Calculated properties

## Cu2Ga3 [P-3m1], +2.25% uniaxial strain along [0001]
DFT (PBEsol) results
DOS near E$_{F}$ (about ±0.2 eV): 0.359 states/eV per atom
E$_{strain}$: 2.776 meV atom⁻¹
tension-positive uniaxial stress: 2.143 GPa

## chalcopyrite SnCdAs$_{2}$ [I$\bar{4}$2d, tetragonal], +3% uniaxial deformation along [110]
r2SCAN meta-GGA results
remark: without LO-TO splitting
top zone-centre optical mode: 223 cm^-1